{"formula": "BaCuO2Br", "sg": "Cmcm, no. 63", "xc": "DFT (r2SCAN)", "magnetic moment per atom [μ_B/atom]": 0.00}
{"formula": "Co2PaO6", "sg": "P-31m, no. 162", "xc": "r2SCAN+U", "magnetic moment per atom [μ_B/atom]": 0.00}
{"formula": "C14H12CuN6O2S2", "sg": "P-1, no. 2", "xc": "r2SCAN+rVV10", "magnetic moment per atom [μ_B/atom]": 0.03}
{"formula": "Cu2In2O5", "sg": "P2/c, no. 13", "xc": "r2SCAN+U", "magnetic moment per atom [μ_B/atom]": 0.00}
{"formula": "Ag2MnSnS4", "sg": "I-42m, no. 121", "xc": "DFT (r2SCAN)", "magnetic moment per atom [μ_B/atom]": 0.00}
{"formula": "VAgGa", "sg": "P21/m", "xc": "DFT (r2SCAN)", "magnetic moment per atom [μ_B/atom]": 0.00}
{"formula": "NiRh2Zn", "sg": "Cm, no. 8", "xc": "DFT (r2SCAN)", "magnetic moment per atom [μ_B/atom]": 0.00}
{"formula": "RuRhPt4", "sg": "P4/mmm", "xc": "DFT (r2SCAN)", "magnetic moment per atom [μ_B/atom]": 0.00}
{"formula": "CrRhBr6", "sg": "C2, no. 5", "xc": "r2SCAN+U+rVV10", "magnetic moment per atom [μ_B/atom]": 0.38}
{"formula": "ScFeIr", "sg": "Imma", "xc": "DFT (r2SCAN)", "magnetic moment per atom [μ_B/atom]": 0.85}
{"formula": "ScTi2InN", "sg": "P4/mmm, no. 123", "xc": "DFT (r2SCAN)", "magnetic moment per atom [μ_B/atom]": 0.00}
{"formula": "Cs2NaMnBr6", "sg": "P-3m1", "xc": "r2SCAN+U+rVV10", "magnetic moment per atom [μ_B/atom]": 0.40}
{"formula": "Mg2Cr3TiS8", "sg": "R-3m", "xc": "DFT (r2SCAN)", "magnetic moment per atom [μ_B/atom]": 0.71}
{"formula": "NiPt3", "sg": "Imm2", "xc": "DFT (r2SCAN)", "magnetic moment per atom [μ_B/atom]": 0.47}
{"formula": "Sr6Bi2PS", "sg": "P2_1/c, no. 14", "xc": "r2SCAN+rVV10", "magnetic moment per atom [μ_B/atom]": 0.10}
{"formula": "Ca2LaAu", "sg": "Pnma", "xc": "DFT (r2SCAN)", "magnetic moment per atom [μ_B/atom]": 0.04}
{"formula": "Cs2BeVS4", "sg": "Fddd, no. 70", "xc": "r2SCAN+rVV10", "magnetic moment per atom [μ_B/atom]": 0.12}
{"formula": "Zr3Ti2Al4", "sg": "C2/m, no. 12", "xc": "DFT (r2SCAN)", "magnetic moment per atom [μ_B/atom]": 0.00}
{"formula": "Ti4CoNiP2", "sg": "Pm, no. 6", "xc": "DFT (r2SCAN)", "magnetic moment per atom [μ_B/atom]": 0.00}
{"formula": "CeAu2In4", "sg": "Pnma, no. 62", "xc": "DFT (r2SCAN)", "magnetic moment per atom [μ_B/atom]": 0.08}
{"formula": "VCr2AlB4", "sg": "Pmmm", "xc": "DFT (r2SCAN)", "magnetic moment per atom [μ_B/atom]": 0.00}
{"formula": "CrCoZn2", "sg": "P4mm, no. 99", "xc": "DFT (r2SCAN)", "magnetic moment per atom [μ_B/atom]": 0.00}
{"formula": "HfVSi2O7", "sg": "C2, no. 5", "xc": "r2SCAN+U", "magnetic moment per atom [μ_B/atom]": 0.00}
{"formula": "Fr3MoF7", "sg": "P4/mbm", "xc": "r2SCAN+U", "magnetic moment per atom [μ_B/atom]": 0.18}